Computed values

amorphous As29Ge15S46Te10 / r2SCAN+rVV10 (remark: a learned potential made the glass) / electronic dielectric constant: 7.35 / static dielectric constant: 10.3
amorphous Si58H42 at 1.776 g/cm³ / r2SCAN+rVV10 (remark: a learned potential made the glass) / electronic dielectric constant: 8.12 / static dielectric constant: 9.63
non-crystalline Ge–Te–Se (40 at.% Ge, 22 at.% Te and 38 at.% Se) / r2SCAN+rVV10 (remark: a learned potential made the glass) / electronic dielectric constant: 11.9 / static dielectric constant: 22.5
non-crystalline As–Sb–Se (17 at.% As, 33 at.% Sb and 50 at.% Se) / r2SCAN+rVV10 (remark: a learned potential made the glass) / electronic dielectric constant: 12.0 / static dielectric constant: 27.4
amorphous Si84Ba6Al5B5 oxynitride with 80% N / r2SCAN+rVV10 (remark: a learned potential made the glass) / electronic dielectric constant: 3.75 / static dielectric constant: 8.50
non-crystalline LaZrOx (La:Zr = 69:31) / r2SCAN+rVV10 (remark: a learned potential made the glass) / electronic dielectric constant: 4.31 / static dielectric constant: 25.3
non-crystalline Al-Si-O-N (cation ratio Al:Si = 89:11, N/(N+O) = 0.42) / r2SCAN+rVV10 (remark: a learned potential made the glass) / electronic dielectric constant: 3.39 / static dielectric constant: 9.43
amorphous As26Si23Te51 / r2SCAN+rVV10 (remark: a learned potential made the glass) / electronic dielectric constant: 10.8 / static dielectric constant: 14.5
non-crystalline SnAlMgOx (Sn:Al:Mg = 65:26:9) / r2SCAN+rVV10 (remark: a learned potential made the glass) / electronic dielectric constant: 3.91 / static dielectric constant: 13.6
non-crystalline SnInAlOx (Sn:In:Al = 62:27:11) / r2SCAN+rVV10 (remark: a learned potential made the glass) / electronic dielectric constant: 4.19 / static dielectric constant: 14.2
non-crystalline SnInGeOx (Sn:In:Ge = 50:30:20) / r2SCAN+rVV10 (remark: a learned potential made the glass) / electronic dielectric constant: 4.11 / static dielectric constant: 14.4
amorphous Si30Ge12Te58 / r2SCAN+rVV10 (remark: a learned potential made the glass) / electronic dielectric constant: 10.5 / static dielectric constant: 13.6
amorphous Si23As18Se41Te18 / r2SCAN+rVV10 (remark: a learned potential made the glass) / electronic dielectric constant: 6.87 / static dielectric constant: 9.16
non-crystalline hafnium silicon oxide (Hf0.53Si0.47O2) / r2SCAN+rVV10 (remark: a learned potential made the glass) / electronic dielectric constant: 3.25 / static dielectric constant: 12.0
amorphous Si82B18 oxynitride with 25% N / r2SCAN+rVV10 (remark: a learned potential made the glass; the cells have voids) / electronic dielectric constant: 2.58 / static dielectric constant: 4.83
non-crystalline As–Te–Se (49 at.% As, 30 at.% Te and 21 at.% Se) / r2SCAN+rVV10 (remark: a learned potential made the glass) / electronic dielectric constant: 13.1 / static dielectric constant: 20.1